First-principles data

With optB88-vdW, we obtain for Sn2PbSi in No. 122 (uniaxial strain ∥ [110]: +2%) a wavenumber of the lowest-lying optical phonon at the Brillouin zone centre (negative if imaginary) of 30.78 1/cm.
With PBEsol, we obtain for Ca2NH in P-3m1 a wavenumber of the lowest-lying optical phonon at the Brillouin zone centre (negative if imaginary) of 181.3 1/cm.
Calculations on MgHfIrZn in No. 216 with SevenNet-0 (machine-learned potential) yield a wavenumber of the lowest-lying optical phonon at the Brillouin zone centre (negative if imaginary) of 41.97 1/cm.
With SG4, we obtain for Hg3ZnSe4 in R3m a wavenumber of the lowest-lying optical phonon at the Brillouin zone centre (negative if imaginary) of 18.64 1/cm.